First-principles data

r²SCAN predicts that ScMg2Ni (space group P4mm, tetragonal) has a crystallographic density D_x of 3.35 g/cm3, an energy relative to competing phases of 34 meV per atom, an E_coh of 3.23 eV per atom and a DOS at E_F of 0.55 per eV per atom.